Simulation summary

When the (110) surface of Pd2Au2Ag3 (C2/m) (7.3 Å film) is calculated with r2SCAN meta-GGA, the nearest-neighbor distance averaged over all atoms is 2.759 Å, the film thickness t from the outermost nuclear positions is 6.613 Å and the shortest nearest-neighbor distance is 2.741 Å.

We ran r2SCAN meta-GGA on the (010) surface of CaMg5Pt6 (Cmmm) (19.1 Å film) and found that its nearest-neighbor distance averaged over all atoms is 2.716 Å, its film thickness t from the outermost nuclear positions is 17.60 Å and its shortest nearest-neighbor distance is 2.646 Å.

When the (100) surface of Sr2Ca2Bi2S (I4/mmm) (5.2 Å film) is calculated with r2SCAN meta-GGA, the nearest-neighbor distance averaged over all atoms is 2.981 Å, the film thickness t from the outermost nuclear positions is 3.495 Å and the shortest nearest-neighbor distance is 2.664 Å.

We ran GGA-PBEsol on a (001)-oriented surface of MnNi$_{2}$ (I4$_{1}$/amd) (5.4 Å film) and found that its nearest-neighbor distance averaged over all atoms is 2.446 Å, its film thickness t from the outermost nuclear positions is 3.571 Å and its shortest nearest-neighbor distance is 2.429 Å.